According to PBEsol ΔSCF on r²SCAN geometries, an O atom (bonded to 1 Ti at 1.85 Å and 2 Zr at 2.11 to 2.29 Å; 1.1 Å from the defect's centre; 2.0 Å into the monoclinic ZrO2(010) from the electrode's outer plane) at an O vacancy (2.0 Å into the monoclinic ZrO2(010) from the electrode's outer plane) in a stack of monoclinic ZrO2(010) between TiN(001) electrodes with 5.5 more O per nm² (remark: atoms' shifts narrowly missed their lab check; one small model of the interface; includes a wider rearrangement of the stack; atoms move off their sites; the defect has rebonded away from its first site) has a ΔEB(O 1s) relative to the same atom in the defect-free system of 0.19 eV, an initial-state O 1s binding energy shift relative to the same atom in the defect-free structure of 0.26 eV and a core-hole screening contribution to the O 1s shift with respect to the same atom in the absence of the defect of -0.07 eV.
According to r2SCAN, an In atom (bonded to 6 O; 3.70 Å from the defect) at an O vacancy holding one H (charge +1; as H on metal; the missing O was bonded to 1 In, 1 Ga and 2 Zn; nearest metals Ga at 1.9 Å, In at 2.3 Å, Zn at 2.6 Å, Zn at 3.1 Å and In at 3.6 Å) in amorphous InGaZnO4 (remark: not checked against measurements; a learned potential made the glass; includes a lasting rearrangement of the glass; without the cell's charged background, about 0.2 eV higher per unit of positive charge; with the core hole its sign may differ) has an initial-state In 1s core-level binding energy shift relative to the In average in the defect-free film of -0.59 eV and an initial-state indium 1s core-electron binding energy minus that of the same atom without the defect of -0.34 eV.
At the r²SCAN with HSE06 band edges level, substitutional As on the O site (As_O) in ferroelectric lithium tantalate (space group #161) (remark: a further charge may be stable; this method missed its lab check) shows a most positive thermodynamically stable charge state of 3 e and a lowest stable charge state q of -1 e.
At the DD-PBE0 on HSE06 geometries level, a substitutional N impurity complexed with a substitutional Pt impurity (N_Si–Pt_Si) in diamond cubic silicon (space group #227) (charge 0, spin 1/2, about C1 symmetry, nucleus: Pt with 3 Si at 2.33 to 2.37 Å and 1 N at 2.48 Å, part of the defect and with the most spin) (remark: this charge is never the stable one) shows a Voronoi spin population of the atom of 0.235 electrons.
At the PBE0-D3(BJ)//ωB97X-D3(BJ) level, the reaction GaCl2(NC4H8)(g) → GaCl2(g) + NC4H8(g) (ligand: pyrrolidino) (remark: not checked against measurements) shows a BDE(0 K) of 2.94 eV.
At the ωB97M-V/SMD//B3LYP-D4 level, the aqueous oxidation of the Ge-H bond of Ge(GeH3)2F-H (a cluster model of germanium) by H2O2 (3 further explicit waters, etchant at 1 mol/L, multistep oxidation) (remark: this method missed its lab check; probably too high, as this functional overestimates saddles with a long O-O bond) shows an electronic energy of the second transition state relative to the separated reactants (H-O forms, Ge-H breaks and O-O breaks) of 91.1 kJ/mol.
At the rev-vdW-DF2 level, CH3(ads) on CH2CHCH2-precovered Mo(110) with a CH2CHCH2 areal density of 2.7 × 10^14 cm⁻² (1.12 nm² cell) shows a shortest C–Mo bond length between adsorbate and surface of 2.30 Å and a C-H bond length of the adsorbed species of 1.12 Å.
According to ωB97X-D3(BJ), the gas-phase abstraction RhH(CO)4 + CH3 → Rh(CO)4 + CH4 has a length of the first reactant's rhodium–hydrogen bond undergoing reaction of 1.58 Å, a BO_Mayer(Rh–H) of the reacting bond in reactant 1 of 0.78 and a Hirshfeld partial charge on the Rh atom of the first reactant of 0.16 e.